ruthenium tetraphosphide (C2/c, #15)
functional: HSE
calculated least direct gap: 1.92 eV
expt.: RuP4 (r, CdP4 type, P21/c): band gap = 0.38 eV (powder, 300 to 500 K, thermal gap, twice the resistivity activation energy, resistivity vs temperature)

Li2MgGa (F-43m, #216)
functional: GGA-PBEsol
phonon-limited resistivity at 300 K: 9.2 μΩ cm